Computed values

Q: What does DFT (r2SCAN) give for ScAgSi (#216)?
A: The G is 42 GPa and the modulus of elasticity in tension is 108 GPa.

Q: What does DFT (r2SCAN) give for GdGa₁₈B₅N₂₄ (#1)?
A: The G is 95 GPa and the modulus of elasticity in tension is 244 GPa.

Task: estimate the r2SCAN+U result for PbCuV2O8 (C2/m).
Answer: G 39 GPa and modulus of elasticity in tension 101 GPa

Task: estimate the DFT (r2SCAN) result for Zr₂NbC₃ (#12).
Answer: G 191 GPa and modulus of elasticity in tension 460 GPa

Task: estimate the DFT (r2SCAN) result for CaAl₂S₄ (#97).
Answer: G 25 GPa and modulus of elasticity in tension 63 GPa

Q: What does r2SCAN+rVV10 give for Sc₂AlSb₃O₁₂ (#14)?
A: The G is 109 GPa and the modulus of elasticity in tension is 278 GPa.

Task: estimate the DFT (r2SCAN) result for CaNb₂C₃ (#12).
Answer: G 153 GPa and modulus of elasticity in tension 368 GPa

Task: estimate the DFT (r2SCAN) result for Co₅Pt₄ (#12).
Answer: G 77 GPa and modulus of elasticity in tension 207 GPa

Task: estimate the r2SCAN+rVV10 result for Pd₇PtIn₂Al₂ (#25).
Answer: G 57 GPa and modulus of elasticity in tension 154 GPa

Q: What does r2SCAN+rVV10 give for Lu14ZrTe18 (P1)?
A: The G is 35 GPa and the modulus of elasticity in tension is 86 GPa.

Task: estimate the r2SCAN+rVV10 result for RbNa₂Th₆Mg₈P₈N₆H (#139).
Answer: G 37 GPa and modulus of elasticity in tension 93 GPa

Q: What does DFT (r2SCAN) give for ScPtGe (Pnma)?
A: The G is 53 GPa and the modulus of elasticity in tension is 142 GPa.